Calculated properties

PBE+D3(BJ) run on CuInI4 (space group P-3m1), +2.4% biaxial strain in the (0001) plane finished: unit-cell edge length a = 4.188 Å, c-axis length = 25.48 Å, density = 5.887 g/cc, mean nearest-neighbour distance = 2.954 Å, shortest bond length from Cu to its first coordination sphere = 2.835 Å, largest Cu–ligand distance in the first coordination shell = 2.837 Å